With DFT (r2SCAN), we obtain for Ba3 Ca12 Mg1 (space group P4/mmm) a states at the Fermi level of 1.11 per eV per atom. Calculations on W2Rh2Pt (space group C2/c) with DFT (r2SCAN) yield a plasma frequency of 3.56 eV, a rms Fermi velocity of 3.29 ×10⁵ m/s, a resistivity times mean free path of 13.9 ×10⁻¹⁶ Ω m², a lowest plasma frequency of 3.05 eV, a highest plasma frequency of 4.01 eV and a resistivity times mean free path along best axis of 11.2 ×10⁻¹⁶ Ω m². With DFT (r2SCAN), we obtain for Ca1 Ge1 Ni2 (space group P63/mmc) an interband ε2 (0.5 eV) of 15, an interband ε2 (0.75 eV) of 7.0, an interband ε2 (1 eV) of 6.0, an interband ε2 (1.25 eV) of 8.8, an interband ε2 (1.5 eV) of 16 and an interband ε2 (2 eV) of 9.2. With hybrid DFT (HSE06), we obtain for S4 Ta3 (space group P63/m) a computed band gap with spin-orbit coupling of 0.00 eV. With DFT (r2SCAN), we obtain for Al4 Pd1 Rh3 (space group P4/mmm) a width of hyperbolic range of 0.00 eV and a mean interband ε2 from 800 to 2500 nm of 31. With r2SCAN shifted to the HSE06 gap, we obtain for Cl1 O4 P1 Sr2 (space group Pbcm) an onset of direct absorption at 1 per μm of 7.21 eV, a computed onset above band gap of 0.44 eV, an onset of direct absorption at 10 per μm of 7.95 eV, a direct absorption at 589 nm of 0.00 per μm and an efficiency of an ideal solar cell 0.5 μm thick by direct absorption of 0.0 %. Calculations on As1 La6 S2 Sb3 (space group C2/m) with r2SCAN+rVV10 yield an interband ε2 (3 eV) of 8.5 and an interband ε2 (5 eV) of 7.4. With DFT (r2SCAN), we obtain for Ba1 Ir1 Ni2 (space group R3m) a colour CIELAB (L*) of 80, a colour CIELAB (a*) of 1, a colour CIELAB (b*) of 4 and a colour CIELAB (C*) of 4.